Simulation summary

Calculations on an O atom (bonded to 3 In and 1 Zn; 2.49 Å from the defect) at an O vacancy holding two H (charge +2; as one H on metal and a hydroxyl; the missing O was bonded to 3 In; nearest metals In at 2.0 Å, In at 2.1 Å, In at 2.3 Å, Zn at 3.4 Å and In at 3.6 Å) in amorphous oxide of In and Zn in the atomic ratio 5:1 with HSE06 on r2SCAN geometries (remark: such values missed their lab check; a learned potential made the glass) yield a ¹⁷O C_Q of -2.86 MHz.
With r²SCAN, we obtain for an O atom (bonded to 2 In and 2 Zn; 3.66 Å from the defect) at an O vacancy (charge +2; the missing O was bonded to 3 In and 1 Ga; nearest metals In at 2.2 Å, In at 2.3 Å, In at 2.5 Å, Ga at 2.6 Å and Ga at 3.1 Å) in amorphous In-Ga-Zn oxide (In:Ga:Zn = 2:1:3) (remark: such values missed their lab check; a learned potential made the glass; the sign means little, as η is near 1) a ¹⁷O C_Q of 2.95 MHz and an EFG asymmetry parameter η of 0.97.
Calculations on an O atom (bonded to 4 In; 3.86 Å from the defect) at an O vacancy (charge 0; the missing O was bonded to 2 In and 1 Ga; nearest metals In at 1.9 Å, In at 2.1 Å, Ga at 2.2 Å, In at 3.6 Å and In at 3.6 Å) in amorphous oxide of In and Ga in the atomic ratio 2:1 with HSE06 on r2SCAN geometries (remark: such values missed their lab check; a learned potential made the glass; it may ionize in a larger cell; the sign means little, as η is near 1) yield a ¹⁷O C_Q of -1.74 MHz.
Calculations on an O atom (bonded to 1 Ga and 2 Zn; 3.47 Å from the defect) at interstitial H (charge -1; as H on metal; nearest metals Ga at 1.6 Å, Ga at 3.3 Å, Ga at 3.4 Å, Ga at 3.5 Å and Ga at 3.5 Å) in amorphous oxide of Ga and Zn in the atomic ratio 2:1 with HSE06 on r2SCAN geometries (remark: such values missed their lab check; a learned potential made the glass; usually not the lowest form at this charge) yield a ¹⁷O C_Q of 5.47 MHz.
Calculations on an O atom (bonded to 2 In and 2 Ga at 1.92 to 2.48 Å) in amorphous oxide of In and Ga in the atomic ratio 1:1 (defect-free, quenched sample 7) with HSE06 on r2SCAN geometries (remark: such values missed their lab check; a learned potential made the glass) yield a ¹⁷O C_Q of 3.52 MHz.
Calculations on an O atom (bonded to 2 Ga and 1 Zn; 3.70 Å from the defect) at an O vacancy with one H 2.5 Å away (charge -1; as H on metal; the missing O was bonded to 2 In and 2 Zn; the metals nearest to the vacant site are In at 1.7 Å, Zn at 1.8 Å, In at 2.1 Å, Zn at 2.3 Å and Ga at 3.4 Å) in low-density amorphous InGaZnO$_4$ (5.24 g/cm³) with r²SCAN (remark: such values missed their lab check; a learned potential made the glass; it may ionize in a larger cell; metals trap two of the electrons, and in HSE06 such forms are almost never as stable as charge +1) yield a ¹⁷O C_Q of 4.37 MHz and an EFG asymmetry parameter η of 0.68.
With LAK on r2SCAN geometries, we obtain for an O atom (of a hydroxyl; neighbours Ga at 1.92 Å (which has 4 O), Ga at 1.95 Å (4 O); H at 0.974 Å; 0.97 Å from the defect) at an O vacancy holding two H (charge +2; as one H on metal and a hydroxyl; the missing O was bonded to 2 Ga and 1 Zn; nearest metals Ga at 1.9 Å, Ga at 1.9 Å, Ga at 3.5 Å, Zn at 3.8 Å and Ga at 3.8 Å) in amorphous oxide of Ga and Zn in the atomic ratio 1:1 (remark: such values missed their lab check; a learned potential made the glass; includes a lasting rearrangement of the glass; the sign means little, as η is near 1) a ¹⁷O C_Q of 7.18 MHz and an EFG asymmetry parameter η of 0.90.
With HSE06 on r2SCAN geometries, we obtain for an O atom (bonded to 2 In and 2 Zn; 3.39 Å from the defect) at an O vacancy (charge 0; the missing O was bonded to 1 In and 2 Zn; nearest metals In at 1.3 Å, Zn at 1.7 Å, Zn at 2.7 Å, Zn at 2.8 Å and Zn at 3.2 Å) in amorphous oxide with a metal composition of In:Ga:Zn = 5:1:6 (remark: such values missed their lab check; a learned potential made the glass; includes a lasting rearrangement of the glass) a ¹⁷O C_Q of -3.04 MHz.
With LAK on r2SCAN geometries, we obtain for an O atom (bonded to 3 Ga and 1 Zn; 2.93 Å from the defect) at an O vacancy holding one H (charge +1; as H on metal; the missing O was bonded to 1 In and 2 Ga; nearest metals Ga at 1.8 Å, In at 2.3 Å, Zn at 2.8 Å, Zn at 2.8 Å and Zn at 3.1 Å) in amorphous oxide with a metal composition of In:Ga:Zn = 1:2:1 (remark: such values missed their lab check; a learned potential made the glass) a ¹⁷O C_Q of -2.06 MHz.
With r²SCAN, we obtain for an O atom (bonded to 1 In and 3 Ga at 1.88 to 2.55 Å) in amorphous oxide with a metal composition of In:Ga:Zn = 2:3:1 (defect-free, quenched sample 3) (remark: such values missed their lab check; a learned potential made the glass) a ¹⁷O C_Q of 4.62 MHz and an EFG asymmetry parameter η of 0.05.
With HSE06 on r2SCAN geometries, we obtain for an O atom (bonded to 2 In and 1 Ga at 1.86 to 2.18 Å) in amorphous oxide with a metal composition of In:Ga:Zn = 3:2:1 (defect-free, quenched sample 5) (remark: such values missed their lab check; a learned potential made the glass) a ¹⁷O C_Q of 3.03 MHz.
Calculations on an O atom (bonded to 2 In and 1 Ga; 3.06 Å from the defect) at an O vacancy holding one H (charge +1; as H on metal; the missing O was bonded to 3 In and 1 Ga; nearest metals Ga at 1.9 Å, In at 2.1 Å, In at 2.3 Å, In at 2.7 Å and In at 3.6 Å) in amorphous oxide of In and Ga in the atomic ratio 1:2 with HSE06 on r2SCAN geometries (remark: such values missed their lab check; a learned potential made the glass) yield a ¹⁷O C_Q of 6.04 MHz.
With r²SCAN, we obtain for an O atom (bonded to 1 In and 2 Ga; 3.18 Å from the defect) at interstitial H (charge +1; as a hydroxyl; nearest metals Ga at 2.5 Å, Ga at 2.6 Å, In at 2.8 Å, Ga at 2.8 Å and Ga at 2.8 Å) in amorphous In-Ga oxide (In:Ga = 1:5) (remark: such values missed their lab check; a learned potential made the glass; includes a lasting rearrangement of the glass) a ¹⁷O C_Q of 5.37 MHz and an EFG asymmetry parameter η of 0.34.
With r²SCAN, we obtain for an O atom (bonded to 2 Ga and 1 Zn; 2.94 Å from the defect) at an O vacancy holding two H (charge 0; as two H on metals; the missing O was bonded to 3 Ga; nearest metals Ga at 1.8 Å, Ga at 2.1 Å, Ga at 2.2 Å, Ga at 3.1 Å and Zn at 3.4 Å) in amorphous Ga-Zn oxide (Ga:Zn = 5:1) (remark: such values missed their lab check; a learned potential made the glass) a ¹⁷O C_Q of 4.53 MHz and an EFG asymmetry parameter η of 0.54.
Calculations on an O atom (bonded to 1 Ga and 3 Zn; 2.70 Å from the defect) at an O vacancy holding one H (charge +1; as H on metal; the missing O was bonded to 2 Ga and 1 Zn; nearest metals Ga at 2.1 Å, Zn at 2.3 Å, Ga at 2.4 Å, Ga at 3.0 Å and Zn at 3.2 Å) in amorphous oxide of Ga and Zn in the atomic ratio 1:2 with LAK on r2SCAN geometries (remark: such values missed their lab check; a learned potential made the glass; includes a lasting rearrangement of the glass; the sign means little, as η is near 1) yield a ¹⁷O C_Q of -1.43 MHz.
With LAK on r2SCAN geometries, we obtain for an O atom (neighbours Ga at 1.80 Å (which has 4 O), Ga at 1.82 Å (3 O); 3.84 Å from the defect) at an O vacancy holding one H (charge -1; as H on metal; the missing O was bonded to 2 In, 1 Ga and 1 Zn; nearest metals Zn at 2.0 Å, Ga at 2.1 Å, In at 2.3 Å, In at 2.5 Å and In at 3.2 Å) in amorphous In-Ga-Zn oxide (In:Ga:Zn = 3:1:1) (remark: such values missed their lab check; a learned potential made the glass; it may ionize in a larger cell; metals trap two of the electrons, and in HSE06 such forms are almost never as stable as charge +1) a ¹⁷O C_Q of 4.08 MHz and an EFG asymmetry parameter η of 0.77.
Calculations on an O atom (bonded to 2 In and 2 Zn at 1.95 to 2.45 Å) in amorphous oxide with a metal composition of In:Ga:Zn = 1:1:2 (defect-free, quenched sample 7) with r²SCAN (remark: such values missed their lab check; a learned potential made the glass) yield a ¹⁷O C_Q of -2.55 MHz and an EFG asymmetry parameter η of 0.78.
Calculations on an O atom (bonded to 2 In, 1 Ga and 1 Zn; 2.78 Å from the defect) at an O vacancy (charge +2; the missing O was bonded to 3 In and 1 Ga; nearest metals In at 2.4 Å, In at 2.5 Å, In at 2.5 Å, Ga at 2.5 Å and Ga at 3.2 Å) in amorphous oxide with a metal composition of In:Ga:Zn = 1:4:1 with r²SCAN (remark: such values missed their lab check; a learned potential made the glass; includes a lasting rearrangement of the glass) yield a ¹⁷O C_Q of 1.99 MHz and an EFG asymmetry parameter η of 0.72.
Calculations on an O atom (bonded to 3 In and 1 Ga at 2.01 to 2.23 Å) in amorphous oxide with a metal composition of In:Ga:Zn = 2:1:2 (defect-free, quenched sample 6) with HSE06 on r2SCAN geometries (remark: such values missed their lab check; a learned potential made the glass) yield a ¹⁷O C_Q of 1.91 MHz.
With LAK on r2SCAN geometries, we obtain for an O atom (bonded to 3 In; 3.84 Å from the defect) at an O vacancy with one H 3.2 Å away (charge -1; as H on metal; the missing O was bonded to 4 In; the metals nearest to the vacant site are In at 1.8 Å, In at 1.8 Å, In at 2.4 Å, In at 3.8 Å and In at 3.8 Å) in amorphous oxide of In and Ga in the atomic ratio 3:1 (remark: such values missed their lab check; a learned potential made the glass; metals trap two of the electrons, and in HSE06 such forms are almost never as stable as charge +1) a ¹⁷O C_Q of 4.12 MHz.
With LAK on r2SCAN geometries, we obtain for an O atom (bonded to 1 In and 2 Zn; 2.96 Å from the defect) at an O vacancy holding one H (charge +1; as H on metal; the missing O was bonded to 2 In and 2 Zn; nearest metals Zn at 1.9 Å, In at 2.3 Å, Zn at 2.6 Å, In at 2.7 Å and Zn at 3.1 Å) in amorphous oxide of In and Zn in the atomic ratio 1:2 (remark: such values missed their lab check; a learned potential made the glass) a ¹⁷O C_Q of 3.13 MHz.
With HSE06 on r2SCAN geometries, we obtain for an O atom (bonded to 3 In; 3.10 Å from the defect) at interstitial H (charge +1; as a hydroxyl; nearest metals In at 2.8 Å, Zn at 2.8 Å, In at 2.9 Å, Ga at 3.4 Å and In at 3.7 Å) in amorphous In-Ga-Zn oxide (In:Ga:Zn = 10:1:1) (remark: such values missed their lab check; a learned potential made the glass; includes a lasting rearrangement of the glass; the sign means little, as η is near 1) a ¹⁷O C_Q of 5.10 MHz.
Calculations on an O atom (bonded to 2 Ga and 2 Zn; 2.72 Å from the defect) at an O vacancy (charge +2; the missing O was bonded to 3 Ga and 1 Zn; nearest metals Ga at 2.1 Å, Ga at 2.3 Å, Ga at 2.3 Å, Zn at 2.4 Å and Ga at 3.0 Å) in amorphous oxide with a metal composition of In:Ga:Zn = 1:3:2 with r²SCAN (remark: such values missed their lab check; a learned potential made the glass) yield a ¹⁷O C_Q of 2.72 MHz and an EFG asymmetry parameter η of 0.87.
Calculations on an O atom (bonded to 3 Zn at 1.88 to 1.96 Å) in amorphous oxide of In and Zn in the atomic ratio 1:3 (defect-free, quenched sample 5) with HSE06 on r2SCAN geometries (remark: such values missed their lab check; a learned potential made the glass) yield a ¹⁷O C_Q of 3.51 MHz.
With r²SCAN, we obtain for an O atom (bonded to 1 Ga and 2 Zn at 1.81 to 1.94 Å) in amorphous oxide with a metal composition of In:Ga:Zn = 1:3:6 (defect-free, quenched sample 6) (remark: such values missed their lab check; a learned potential made the glass) a ¹⁷O C_Q of 4.04 MHz and an EFG asymmetry parameter η of 0.36.